Simulation summary

HSE06 run on Ba3MgY3Se8 [R-3m], point defect Te_Se (6-fold site), 1 out of 16 finished: substitution energy = 1.1 eV
LAK run on Mg3HfTiMnN6 [C2] finished: magnetic moment = 0.2 μB/atom
r²SCAN+D3(BJ) run on In2AlGaO6 [Cm] finished: formation energy = -2.2 eV/atom
r²SCAN run on KV3Sb5 [P6/mmm], As substituting for Sb (3-fold site), 1 in 15 finished: density of states within about 0.4 eV of the Fermi level = 0.557 states/eV per atom
PBEsol run on (100) NbW2 surface [Cmmm], 9.6 Å thick finished: work function = 4.3 eV
HSE06 run on BaSrAg2P2 [P-3m1], point defect Ge_P, 1 out of 8 (remark: doubtful) finished: net spin moment of the cell = 0.000 μB, largest spin moment on one atom = 0.000 μB
HSE06 run on Ti2NAs [R3m] finished: computed band gap = 0.0 eV
r²SCAN run on TiAuAl2 [P4/mmm], point defect Zr_Ti, x_Zr = 8.33% finished: density of states within about 0.4 eV of the Fermi level = 0.446 states/eV per atom